Computed values

The band of the Si-O stretch of OH bonded to Si (mixed with the Si-O stretch of O bonded to Hf and Si; one mode per cell) at the reacting site before the step O-H* + (O)2HfCl2* → (O)3HfCl* + HCl (earlier: HfCl4 binds at O-H and loses Cl as HCl, then the grafted group loses Cl as HCl to another O-H) on amorphous SiO2 surface model (OH coverage = 4.1 nm⁻²) (1.5 nm² cell) was studied in rev-vdW-DF2 (remark: such values missed their lab check in r2SCAN+rVV10; one small patch, and a learned potential made the glass), where its harmonic normal-mode frequency equals 976 cm-1.
Within rev-vdW-DF2, the band of the symmetric N-H stretch of hydrogen-bonded NH2 bonded to Hf and Si (one mode per cell) at the reacting site after the step N-H* + HfI4 → N-HfI3* + HI on β-Si3N4(0001) with 6.0 NH2 and 6.0 NH per nm² (1.5 nm² cell) (remark: such values missed their lab check in r2SCAN+rVV10; the product may have lower forms) is found to have a harmonic normal-mode frequency of 3289 cm-1.
Within RPBE at r2SCAN's lattice, B on Ga's site next to Mn on Ga's site in wurtzite GaN (space group P63mc) (charge +2, Cs symmetry, local vibrational mode: the 3rd highest of 8 found about its light atoms, mostly of atoms other than the defect's B) is found to have a mode frequency (harmonic) of 793 cm-1.
Within r2SCAN+rVV10, the band of the symmetric Si-C stretch of CH3 bonded to Si (one mode per cell) at the reacting site after the step N-H* + SiMe3(NMe2) → N-SiMe3* + HNMe2 on aminated monoclinic HfO2(001), with 3.8 bridging NH2 and 3.8 bridging OH per nm² (1.1 nm² cell) (remark: such values missed their lab check in r2SCAN+rVV10; the product may have lower forms) is found to have a harmonic normal-mode frequency of 619 cm-1 and a harmonic frequency of the deuterated isotopologue (D replacing H) of 547 cm-1.